barium orthovanadate (space group R-3m) by rMGGAC (remark: doubtful: the differences between the cells may be largely numerical noise or rounding) -> theoretical band-gap energy 4.50 eV [experimental value: optical gap 4.0 eV (rhombohedral, fundamental absorption boundary, optical absorption)]